We ran HSE06 on 211 MAX phase Ta$_{2}$AlC (remark: the same as without the splitting, since it is a metal in HSE06) and found that its maximum Gamma-point phonon wavenumber with the LO-TO correction is 691 1/cm.
When scheelite-type SrWO$_{4}$ is calculated with LDA, the maximum Gamma-point phonon wavenumber with the LO-TO correction is 927 1/cm.
When Nb2CAs MAX phase (P63/mmc) is calculated with PBE0 (remark: the same as without the splitting, since it is a metal in PBE0), the maximum Gamma-point phonon wavenumber with the LO-TO correction is 632 1/cm.
When alpha-Mn$_{3}$O$_{4}$ is calculated with PBEsol, the maximum Gamma-point phonon wavenumber with the LO-TO correction is 619 1/cm.